First-principles data

Within r²SCAN, Na<sub>2</sub>AgCl<sub>3</sub> (P-3m1, No. 164) is found to have a formation energy of -1.60 eV per atom. Within MACE-MPA-0 (machine-learned potential), Cu<sub>8</sub>Pd<sub>2</sub>CoMn (I4mm, No. 107) is found to have a formation energy of -0.01 eV per atom. In<sub>3</sub>PSb<sub>2</sub> (Cm, No. 8) was studied in mBEEF (remark: doubtful: it includes the strain energy of another functional's geometry), where its formation energy equals 0.05 eV per atom. Within r2SCAN+D3(BJ), Ag<sub>2</sub>Ba<sub>2</sub>O<sub>2</sub>Se (Immm, No. 71) (remark: doubtful: it includes the strain energy of another functional's geometry) is found to have a formation energy of -1.56 eV per atom. Sb<sub>5</sub>AlN<sub>3</sub>As<sub>3</sub> (P3m1, No. 156) was studied in PBEsol, where its formation energy equals 0.24 eV per atom. Within LDA, V<sub>2</sub>NbZrGe<sub>2</sub> (P4mm, No. 99) (remark: doubtful: it includes the strain energy of another functional's geometry) is found to have a formation energy of -0.61 eV per atom. Within OFR2, W<sub>3</sub>TaSe<sub>6</sub>Te<sub>2</sub> (P-6m2, No. 187) (remark: doubtful: it includes the strain energy of another functional's geometry) is found to have a formation energy of -0.49 eV per atom. Within MACE-MPA-0+D3(BJ) (machine-learned potential), HfZr2S3Se3 (R3) is found to have a formation energy of -1.51 eV per atom.